DFT results

Task: estimate the derived from G0W0 from r2SCAN result for Ca1 Cl4 Ge1 La2 (R-3m, No. 166).
Answer: calculated band gap by G0W0 1.18 eV